[r2SCAN] tetragonal Rb2Ba22Si8O39 [P4/m, No. 83]: total magnetic moment per atom = 0.00 μB per atom
[r²SCAN+rVV10] cubic Nb2VAl [Fm-3m, No. 225]: total magnetic moment per atom = 0.00 μB per atom
[r²SCAN+U+rVV10] orthorhombic sodium ferrate(VI) [Cmcm, No. 63], (111) surface: E_surf = 0.45 J m⁻²
[r2SCAN] monoclinic NaInGe2N4 [Pc, No. 7]: calculated lowest direct bandgap = 1.80 eV, calculated E_g (with SOC) = 1.74 eV
[HSE06] triclinic Cd21Se22S [P-1, No. 2]: ΔH_f = -0.55 eV per atom
[PBEsol] hexagonal Zr2Ru3Si [P63/mmc, No. 194]: total magnetic moment per atom = 0.00 μB per atom
[r²SCAN+U with 1 eV on Mo] (111)-oriented cubic dimolybdenum trioxide surface [Ia-3, No. 206], on: cation, u: Mo 1: E_ads(CO) on a metal or metalloid ion = -1.60 eV, E_ads(H2O) on a metal or metalloid ion = -1.07 eV, CO adsorption energy minus H2O adsorption energy on a metal/metalloid cation = -0.52 eV
[HSE06+D3] PbSe [Cmcm]: total magnetic moment per atom = 0.00 μB per atom
[HSE06] tetragonal germanium(IV) oxide [I-42d, No. 122]: ΔH_f = -1.56 eV per atom [experiment: GeO2 (phase not stated): formation enthalpy = -1.86 eV/atom (298 K)]
[r2SCAN] tetragonal TlAgMgCdSe4 [I-4, No. 82]: bulk modulus = 48 GPa
[r²SCAN+rVV10] monoclinic divanadium trisulfide [P21/m, No. 11]: modulus of rigidity (G) = 52 GPa, Young's modulus E = 127 GPa
[r²SCAN+D3] monoclinic GdAs23Te12Se24 [Cm, No. 8]: bulk modulus = 27 GPa